Computed values

Na2CoGaO4 (C2/m)
functional: GGA-PBEsol
formation energy per atom: -1.61 eV atom⁻¹

TiVMo2S8 (P-1)
functional: rVV10
formation energy per atom: -0.94 eV atom⁻¹

Br1 Cl2 Cs1 Ge1 (Cm)
functional: LDA
remark: doubtful
formation energy per atom: -1.61 eV atom⁻¹

Ag1 Br6 In1 Rb2 (Fm-3m)
functional: PET-MAD-S 1.6 (machine-learned potential)
formation energy per atom: -1.44 eV atom⁻¹